First-principles data

| formula | space group | case | method | remark | isotropic ⁷³Ge hyperfine coupling a [MHz] | axial ⁷³Ge hyperfine coupling b (A∥ = a + 2b) [MHz] |
|---|---|---|---|---|---|---|
| diamond-cubic Ge | Fd-3m | As on Ge's site next to a vacancy of Ge, at the measured lattice, charge -2, spin 1/2, about Cs symmetry, nucleus: Ge with 3 Ge at 2.48 to 2.53 Å, with the most spin, mean of 2 alike | DD-PBE0 on HSE06 geometries | probably depends on the cell's size; sensitive to the k-mesh; the isotropic part lacks core polarization | -138 | -5.13 |
| tetragonal germanium(IV) oxide | - | oxygen monovacancy complexed with nitrogen replacing oxygen, charge 0, spin 1/2, about C2v symmetry, nucleus: Ge with 1 N at 1.80 Å and 4 O at 1.82 to 1.93 Å, 3.65 Å from the atom with the most spin, mean of 2 alike | DD-PBE0 on HSE06 geometries | this charge is never the stable one; the isotropic part lacks core polarization | -65.1 | -3.97 |